DFT results

Formula & Space group & Functional & Remark & Harmonic mean of the directional hole effective masses [m₀] \\
\hline
monoclinic Ga$_2$In$_3$Sc$_3$N$_8$ & P2/m & r2SCAN & doubtful & 0.494 \\